Calculated properties

At the r2SCAN+rVV10 level, the (11-20) surface of MnNiF6 (space group R-3) (12.4 Å film) shows an IP of 8.29 eV. At the HSE12s level, defect wurtzite HC$_2$N$_3$ (110) (7.7 Å film) shows an IP of 7.60 eV. At the BEEF-vdW level, a sheet of Pt3TeS2Se3 (space group Cm) (2 layers) (remark: doubtful) shows an IP of 5.09 eV. At the HISS level, the (101) surface of Y2Ti2O5S2 (space group I4/mmm) (3.7 Å film) shows an IP of 6.81 eV.